Within r2SCAN meta-GGA, Ca₆PtO₈ [Fm-3m] is found to have an electron effective mass of 0.77 m_e. Ag₂TiSeTe₂ [Cmc2₁] was studied in HSE06 hybrid DFT, where its electron effective mass equals 0.79 m_e. Within r2SCAN meta-GGA, Rb₂AuBr [R-3m] is found to have an electron effective mass of 0.41 m_e. SiBiS₃ [P-31m] was studied in r2SCAN+D3(BJ), where its electron effective mass equals 0.45 m_e.